Computed values

* As incorporated in place of trivalent Si (bonded to three Si) near the interface of the HfO2/Si(001) stack, 0.6 Å into the Si from interface 1, the upper (001) face of Si against HfO2: r2SCAN (remark: one site in one model; not checked against measurements) passivation reaction energy (negative if exothermic) exchanging atoms with grey As and Si (Fermi level at mid-gap of Si) -1.36 eV